First-principles data

Calculations on Mg3ZnO4 (Pm-3m) with DFT (r2SCAN) yield a total (electronic + ionic) dielectric constant of 12.3.
Calculations on GdScO$_3$ (gadolinium scandium oxide) (P6$_3$/mmc) with DFT (r2SCAN) (remark: has imaginary modes) yield a largest imaginary phonon frequency of -69 cm^-1 and a largest phonon frequency in the Brillouin zone of 696 cm^-1.
With HSE06 + SOC, we obtain for electrons in ZnGa$_2$S$_4$ (zinc gallium sulfide) (P$\bar{4}$2m) a (S²σ/τ)_max at T = 300 K of 3.9 ×10¹⁰ W/(m K² s), a (S²σ/τ)_max at T = 600 K of 15 ×10¹⁰ W/(m K² s) and a (S²σ/τ)_max at T = 900 K of 32 ×10¹⁰ W/(m K² s).
With HSE06 + SOC, we obtain for electrons in AgBiMo4O14 (I4) an absolute Seebeck coefficient S(T = 900 K) at doping level N = 1e+18 cm⁻³ of -741 μV/K, an absolute Seebeck coefficient S(T = 900 K) at doping level N = 1e+19 cm⁻³ of -542 μV/K, an absolute Seebeck coefficient S(T = 900 K) at doping level N = 1e+20 cm⁻³ of -344 μV/K and an absolute Seebeck coefficient S(T = 900 K) at doping level N = 1e+21 cm⁻³ of -145 μV/K.
Calculations on Tm2Ru2O7 (Fd-3m) (at 300 K) with DFT (r2SCAN) yield an ω at 50% κ$_{ph}$ accumulation (100 nm grains) of 60 cm^-1 and an ω at 90% κ$_{ph}$ accumulation (100 nm grains) of 267 cm^-1.
With DFT (r2SCAN), we obtain for the Nb 3d core level of NbPt3 (Pmmn) (reference: niobium, in space group 229) a core-electron binding energy (CEBE) measured from the Fermi level of 204.17 eV, a core-level shift (CLS) of 1.87 eV, an initial-state contribution to the core-level shift of 1.93 eV and a screening correction to the initial-state core-level shift of -0.07 eV.
With r2SCAN+U, we obtain for MnLa$_4$Si$_3$O$_{13}$ (P6$_3$) a vibrational free energy at 50 K of 73 meV per atom, a vibrational free energy at 100 K of 71 meV per atom, a vibrational free energy at 200 K of 62 meV per atom, a vibrational free energy at 298 K of 45 meV per atom, a vibrational free energy at 600 K of -42 meV per atom and a vibrational free energy at 1000 K of -212 meV per atom.
Calculations on In$_2$MgGeN$_4$ (I$\bar{4}$2m) with DFT (r2SCAN) (remark: signs depend on the cell's orientation) yield a Pockels coefficient r$_{63}$ of -1.20 pm/V and a Pockels coefficient r$_{41}$ of -0.78 pm/V.